When ZrN (space group P6<sub>3</sub>/mmc, no. 194) (wavelength: 633, thickness: 10) is calculated with PBEsol, the b* component in CIE L*a*b* color space is 3, the C* (CIE L*C*h) is 3, the solar-weighted absorptance of a planar surface is 52 %, the visible light transmission (VLT) at 10 nm film thickness is 52 %, the hyperbolic window width ΔE is 0.15 eV and the absolute reflectance anisotropy between polarizations at 633 nm is 11 points. We ran r2SCAN on LiCa<sub>3</sub>La<sub>3</sub>Mg<sub>6</sub>Au<sub>8</sub>Te<sub>6</sub> (space group P4/nmm, no. 129) (wavelength: 633, thickness: 10) and found that its b* component in CIE L*a*b* color space is 30, its C* (CIE L*C*h) is 30, its solar-weighted absorptance of a planar surface is 38 %, its visible light transmission (VLT) at 10 nm film thickness is 55 %, its hyperbolic window width ΔE is 0.09 eV and its absolute reflectance anisotropy between polarizations at 633 nm is 5 points.